Simulation summary

According to r2SCAN-L, orthorhombic MgPdAu₆ (Fmmm, orthorhombic) has a DOS within ~0.4 eV of EF of 0.323 states/eV per atom. According to HSE06, a (100)-oriented surface of tetragonal LaRhGa (P4/nmm, tetragonal) (slab thickness = 10.7 Å) has a calculated bandgap of 0.00 eV. According to r2SCAN+D3(BJ), N incorporated on the S sublattice (site 5 of 8) in trigonal Mg₃Zn₅S₈ (P3m1, trigonal) (1/24 substitution) (remark: doubtful: it includes the strain energy of another functional's geometry) has a substitutional energy of 3.66 eV. According to PBEsol+DMFT, tetragonal NbPd₆Zn (P4/mmm, tetragonal) has a largest long-lived d-shell local moment in the paramagnetic state of 0.074 μ_B and a maximum short-time (τ = 0) d-shell moment of 1.734 μ_B. According to r2SCAN, tetragonal CaTi₂Ir₃ (P4/mmm, tetragonal) has a cell parameter a of 3.061 Å, a length of lattice vector c of 10.60 Å, a mass per unit volume of 11.91 g/cm³, an average nearest-neighbour interatomic distance of 2.678 Å and a shortest interatomic distance of 2.567 Å. At the LAK level, orthorhombic InAlPSb (Pmc2₁, orthorhombic) shows a calculated widest band gap in the vicinity of the Fermi level of 1.038 eV and a calculated HOMO-LUMO energy gap ΔEHL of 1.038 eV. At the HSE06 level, a (100) film of SrCuO2 (about 9 Å thick, with Ni for the outermost Cu) shows a DOS within ~0.2 eV of EF of 0.140 states/eV per atom, a spin polarization near the Fermi level of 0.62 % and a largest on-site spin moment of 0.720 μ_B. According to MACE-MPA-0 (machine-learned potential), a neutral N vacancy in Ti3AuN (Pm-3m) (35-atom cell, from the pure elements) has a formation energy E_f of 4.31 eV.